First-principles data

Formula  Symmetry  Method  Bulk modulus B [GPa]
TaCoNiGa  F-43m  PBEsol  223